- amorphous-phase InGaZnO4, Ga atom (bonded to 4 O; 3.99 Å from the defect) at an O vacancy holding one H (charge +1; as H on metal; the missing O was bonded to 1 In, 1 Ga and 1 Zn; nearest metals Ga at 1.8 Å, Zn at 2.1 Å, In at 2.4 Å, Zn at 3.0 Å and Ga at 3.5 Å): DFT (r2SCAN) (remark: such values missed their lab check; a learned potential made the glass; includes a lasting rearrangement of the glass; the sign means little, as η is near 1) ⁷¹Ga QCC (C_Q) -6.0 MHz, η (EFG) 0.91